{"compound": "mono-H-terminated Ge(100)-(2×1) (one H bonded to each dimer atom)", "system": "etch step Br(g) → Br (on its neighbour Ge), with none of the surface's bonds parted (the first reaction of Br• near the Ge-Ge back bond of (*Ge)GeBr3; once the site has reacted with 2 HBr), surface unit cell of 1.28 nm²", "method": "rev-vdW-DF2//r2SCAN+rVV10", "remark": "not checked against measurements; its electronic state is in doubt; without the halogen atom's spin-orbit coupling", "reaction energy with the separated reactants as the zero of energy [eV]": -1.13}
{"compound": "SiClI2(ads) → SiI2(ads) + Cl(ads) on NiSi(010) (Ni/Si termination, b < a < c)", "method": "rev-vdW-DF2", "remark": "not checked against measurements", "reaction energy for separately adsorbed reactants and products [eV]": -0.81}
{"compound": "H2O* → OH* + H* on Ru(10-15) precovered with 1.2 dmpd nm⁻²", "system": "1.69 nm² cell, dmpd: 2,4-dimethylpentadienyl", "method": "rev-vdW-DF2", "remark": "not checked against measurements", "reaction energy for separately adsorbed reactants and products [eV]": -0.76}
{"compound": "amorphous Si44O66 (SiOₓ, x = 1.5)", "system": "reaction Si-Si + HCl → Si-Cl + H-Si of one molecule with one Si-Si bond, one bond (d = 2.42 Å) picked for its low-lying product, attacked Si with 2 O and 2 Si neighbours, leaving Si with 2 O and 2 Si neighbours at 102°, 111°, 117° to the bond", "method": "r2SCAN+rVV10", "remark": "this method missed its lab check on reaction energies; the glass is a bond-switching model", "energy of reaction from the separated gas molecule and glass, negative when energetically favored [eV]": -1.16}
{"compound": "AlN(10-10), with one NH2 on each top Al and one H on each top N", "system": "reaction N-H* + N-Ta(NH2)4* → (N)2Ta(NH2)3* + NH3 (condensation; following N-H* + TaCl5 → N-TaCl4* + HCl and then N-TaCl4* + NH3 → N-TaCl3(NH2)* + HCl and then N-TaCl3(NH2)* + NH3 → N-TaCl2(NH2)2* + HCl and then N-TaCl2(NH2)2* + NH3 → N-TaCl(NH2)3* + HCl and then N-TaCl(NH2)3* + NH3 → N-Ta(NH2)4* + HCl; the grafted Ta is bonded to one N of the surface), 0.93 nm² cell", "method": "rev-vdW-DF2//r2SCAN+rVV10", "remark": "not checked against measurements; a surface group had already gained or lost an atom, unlike in the equation; the initial surface has a lower form; the starting fragment isn't quite the equation's", "overall reaction energy, products separated [eV]": 0.90, "ΔE_rxn (separated products, best site found) [eV]": 0.06, "ΔEr to the adsorbed product state, prior to desorption [eV]": 0.00}
{"compound": "(2×1)-reconstructed Si(100) surface with each dimer atom capped by a single F", "system": "etch step (*Ge)(*Si)(*SiF)SiF + F2(g) → (*Si)(*SiF)SiF2 + *GeF (F2 breaking the Si-Ge back bond; Ge in place of one of the site's Si neighbours), 1.18 nm² supercell", "method": "rev-vdW-DF2//r2SCAN+rVV10", "remark": "not checked against measurements", "product energy minus the sum of the isolated reactant energies [eV]": -6.14}
{"compound": "the reaction Ni(iPr-amd)* → Ni* + iPr-amd* on Al-terminated Ni2Al3(10-11)", "system": "iPr-amd: N,N'-diisopropylacetamidinate", "method": "r2SCAN+rVV10//rev-vdW-DF2", "remark": "this method puts whole depositions too far uphill", "reaction energy for separately adsorbed reactants and products [eV]": -0.02}
{"compound": "reaction SiH3Cl* → SiH3* + Cl* on Si-terminated MnP-type RhSi(011) (axes b < a < c) precovered with 4.4 PF3 per nm²", "system": "1.58 nm² surface supercell", "method": "RPBE//rev-vdW-DF2", "remark": "not checked against measurements; an adsorbed state may be short-lived", "reaction energy for separately adsorbed reactants and products [eV]": 0.36}
{"compound": "reaction Ti(CH3)2Cp2* → Ti(CH3)2(Cp)* + (Cp)* on N/Ti-terminated TiN(100)", "method": "rev-vdW-DF2", "remark": "this method puts whole depositions too far uphill", "reaction energy for separately adsorbed reactants and products [eV]": -1.15}
{"compound": "clean, dimer-reconstructed Si0.5Ge0.5(100) with buckled dimers in a p(2×2) cell", "system": "etch step (*Ge)(*GeCl)(*Si)SiCl → (*Ge)(*Si)SiCl2 + *Ge (Cl moving from its neighbour; once the site has reacted with 1 Cl2), 1.22 nm² supercell", "method": "RPBE//r2SCAN+rVV10", "remark": "not checked against measurements; one random arrangement of the alloy", "reaction energy [eV]": 1.21}
{"compound": "SrTiO3 with an amorphous structure", "system": "reaction Sr-O + NH3 → Sr-NH2 + H-O of one molecule with one Sr-O bond, bond length 2.61 Å, site chosen for a low product, attacked atom Sr (8 O), leaving atom O (1 Ti, 3 Sr, at 87°, 104° and 159° to the bond)", "method": "r2SCAN on r2SCAN+rVV10 geometries", "remark": "the same calculation in r2SCAN+rVV10 missed its lab check on reaction energies; a learned potential made the glass; other bonds change too; the search is unsure in glasses with a metal; the attacked bond doesn't fully break", "energy of reaction from the separated gas molecule and glass, negative when energetically favored [eV]": 0.42}
{"compound": "reaction MoH2Cp2* + H* → MoHCp2* + H2* on Mo(110)", "method": "RPBE//rev-vdW-DF2", "remark": "this method puts whole depositions too far uphill; an adsorbate's ring lies on the surface, and has nearly left its metal", "reaction energy for separately adsorbed reactants and products [eV]": 0.75}
{"compound": "decomposition of adsorbed CH2CO to adsorbed CH2 and adsorbed CO on the Ir(100) surface", "method": "rev-vdW-DF2", "remark": "not checked against measurements", "reaction energy for separately adsorbed reactants and products [eV]": -0.63}
{"compound": "the reaction IrCl(CO)* → IrCl* + CO* on Al/Ir-terminated IrAl(110) precovered with 4.9 I per nm²", "system": "1.02 nm² cell", "method": "rev-vdW-DF2", "remark": "this method puts whole depositions too far uphill", "reaction energy for separately adsorbed reactants and products [eV]": -0.26}
{"compound": "Si2N2O (amorphous, surface groups per nm²: 1.7 NH2, 3.4 OH, 3.4 NH)", "system": "etch step (*O)SiF3 + HCl(g) → *OH + SiClF3(g) (HCl breaking the last Si-O back bond; once the site has reacted with 2 HF; the site also has a dative bond to *NH2), at the Si coordinated before reaction to three F (1.64, 1.64, 1.67 Å), one N (1.75 Å) and one O (1.77 Å), the 1.77 Å bond breaking, 1.18 nm² cell", "method": "rev-vdW-DF2//r2SCAN+rVV10", "remark": "not checked against measurements; its edge-sharing tetrahedra may be unusually reactive; one patch of a glass that a learned potential made; one site of one small amorphous model; the reference surface relaxed to a lower form; the surface is metastable, as it has a lower form", "energy of reaction for infinitely separated reactants and products [eV]": 0.17}
{"compound": "diamond(100)-(2×1), with one H on each dimer atom", "system": "etch step (*C)2(*CH)CH + H(g) → (*C)2CH2 + *CH• (H• breaking the C-C dimer bond), 1.01 nm² cell", "method": "ωB97M-V//r2SCAN+rVV10", "remark": "not checked against measurements", "reaction energy with the separated reactants as the zero of energy [eV]": -0.60}
{"compound": "reaction Hf(CH3O)(MeCp)2(CH3)(NH)* → Hf(CH3O)(MeCp)2(CH3)* + NH* on Hf/N-terminated HfN(100)", "method": "RPBE//rev-vdW-DF2", "remark": "this method puts whole depositions too far uphill", "reaction energy for separately adsorbed reactants and products [eV]": 0.65}
{"compound": "SiIOCH3* → CH3O* + SiI* on the Si-terminated HfSi(210) surface (b < c < a)", "method": "optB88-vdW//rev-vdW-DF2", "remark": "not checked against measurements", "reaction energy for separately adsorbed reactants and products [eV]": 0.03}
{"compound": "the reaction SiH4* + F* → SiH3* + HF* on Si-terminated Mo5Si3(110)", "method": "r2SCAN+rVV10//rev-vdW-DF2", "remark": "not checked against measurements", "reaction energy for separately adsorbed reactants and products [eV]": 0.91}
{"compound": "clean In0.5Ga0.5As(110) surface", "system": "etch step *Ga + *AsH2 + HBr(g) → *Ga-Br + AsH3(g) (HBr turning AsH2 into AsH3, with its Br going to Ga; once the site has reacted with 2 HBr), 1.46 nm² supercell", "method": "r2SCAN+rVV10", "remark": "not checked against measurements; the alloy is an ordered stand-in", "energy of reaction for infinitely separated reactants and products [eV]": 0.01, "energy of the adsorbed products relative to the separated reactants [eV]": -0.09}
{"compound": "hydroxylated α-Al2O3(0001) surface (15.3 bridging OH nm⁻²)", "system": "reaction O-AlMe(OiPr)* + O3 → O-Al(OiPr)(CH2-OOOH)* (oxidant's insertion; following O-H* + AlMe2(OiPr) → O-AlMe(OiPr)* + CH4; the grafted Al is bonded to one O and one OH of the surface), surface cell area 1.37 nm²", "method": "rev-vdW-DF2//r2SCAN+rVV10", "remark": "not checked against measurements; other bonds change too", "reaction energy with the separated reactants as the zero of energy, to the product [eV]": -4.56}
{"compound": "a-SiO2 with 4.1 surface OH sites per nm²", "system": "etch step (*O)SiF3 + HCl(g) + NH3(g) → *OH + NH3(g) + SiClF3(g) (HCl breaking the last Si-O back bond, with NH3 as the proton's relay; once the site has reacted with 2 HF), scission of the 1.60 Å bond at the Si with starting bonds Si-F 1.56, 1.57, 1.57 Å and Si-O 1.60 Å, in-plane cell area 1.45 nm²", "method": "HSE06-D3(BJ)//r2SCAN+rVV10 with a CCSD(T) cluster correction", "remark": "not checked against measurements; one patch of a glass that a learned potential made; one site of one small amorphous model; the surface is metastable, as it has a lower form", "energy of reaction for infinitely separated reactants and products [eV]": 0.43}
{"compound": "formation of AlH* and Me-amd* from AlH(Me-amd)* on the RuAl(110) surface terminated by aluminum and ruthenium", "system": "Me-amd: N,N'-dimethylacetamidinate", "method": "r2SCAN+rVV10//rev-vdW-DF2", "remark": "this method puts whole depositions too far uphill; the slab's lower magnetic state isn't used", "reaction energy for separately adsorbed reactants and products [eV]": 0.73}
{"compound": "hydrogenated amorphous SiCN with 21 atomic percent hydrogen (simulated as Si46N32C26H28)", "system": "reaction Si-H + HCl → Si-Cl + H2 of one molecule with one Si-H bond, at one 1.49 Å Si–H bond selected for a low transition-state energy, attacked Si coordinated by 1 H and 3 C, leaving H by 1 Si", "method": "r2SCAN on r2SCAN+rVV10 geometries", "remark": "the same calculation in r2SCAN+rVV10 missed its lab check on reaction energies; the glass is a bond-switching model; this glass's gap and easiest reactions may be those of defects", "reaction energy (relative to the gas-phase molecule and pristine glass, by-product in the gas phase, negative if exothermic) [eV]": -0.81}
{"compound": "reaction AlH(CH3)2* → AlH(CH3)* + CH3* on Al-terminated θ-CuAl2(001) precovered with 3.8 (Cp) per nm²", "system": "1.83 nm² surface supercell", "method": "r2SCAN+rVV10//rev-vdW-DF2", "remark": "this method puts whole depositions too far uphill; the surface itself rearranges; an adsorbed state may be short-lived; the search may have missed a lower arrangement of the layer", "reaction energy for separately adsorbed reactants and products [eV]": 0.68}
{"compound": "bond-breaking step that turns adsorbed SiH2F2 into adsorbed SiHF2 plus hydrogen adatom on Si/Ti-terminated Ti5Si3(0001)", "method": "optB88-vdW//rev-vdW-DF2", "remark": "not checked against measurements; the program warned about an electronic state", "reaction energy for separately adsorbed reactants and products [eV]": -0.85}
{"compound": "the reaction SiCl2* → SiCl* + Cl* on Si-terminated Mo3Si(110) precovered with 8.9 C per nm²", "system": "1.35 nm² cell", "method": "r2SCAN+rVV10//rev-vdW-DF2", "remark": "not checked against measurements; the surface itself rearranges; an adsorbed state may be short-lived; the layer rearranges into a higher form than its reference, and a lower one may exist; may include a further rebuilding of the surface", "reaction energy for separately adsorbed reactants and products [eV]": -0.18}
{"compound": "hydroxylated rutile SnO2(110) with 4.7 terminal OH and 4.7 bridging OH per nm²", "system": "reaction O-H* + InCp → O-In* + CpH (first ligand exchange), surface cell area 1.29 nm²", "method": "r2SCAN+rVV10", "remark": "not checked against measurements; sensitive to the slab's thickness", "E_rxn (separated products vs. separated reactants) [eV]": -0.35, "reaction energy ΔE, separated reactants → adsorbed products (before desorption) [eV]": -0.84, "desorption energy of the gaseous product [eV]": 0.48}
{"compound": "unpassivated clean GaN(10-10) surface", "system": "reaction Mg(C5H5)2(g) → MgC5H5* + C5H5* (dissociative adsorption; MgC5H5 goes to the N atom and C5H5 to the Ga atom) at two top atoms that face each other across a trough (bare Ga and bare N), surface cell area 1.32 nm²", "method": "ωB97M-V//r2SCAN+rVV10", "remark": "not checked against measurements", "reaction energy with the separated reactants as the zero of energy, to the product [eV]": -2.56}
{"compound": "reaction Ni(iPr-amd)2* → Ni(iPr-amd)* + iPr-amd* on Al-terminated NiAl(100)", "system": "iPr-amd: N,N'-diisopropylacetamidinate", "method": "r2SCAN+rVV10//rev-vdW-DF2", "remark": "this method puts whole depositions too far uphill; an adsorbed state has a lower form, perhaps behind a barrier", "reaction energy for separately adsorbed reactants and products [eV]": -6.16}
{"compound": "reaction PtO(Cp)* → PtO* + (Cp)* on Pt(111)", "method": "rev-vdW-DF2", "remark": "this method puts whole depositions too far uphill; an adsorbate's ring lies on the surface, and has nearly left its metal", "reaction energy for separately adsorbed reactants and products [eV]": -0.30}
{"compound": "the reaction SiCl* → Cl* + Si* on Si-terminated tetragonal WSi2(112) precovered with 12.1 O per nm²", "system": "1.24 nm² cell", "method": "optB88-vdW//rev-vdW-DF2", "remark": "not checked against measurements; the surface itself rearranges; the layer rearranges into a higher form than its reference, and a lower one may exist; an adsorbed state may be short-lived; may include a further rebuilding of the surface; the products may have a lower form, or attract", "reaction energy for separately adsorbed reactants and products [eV]": -0.42}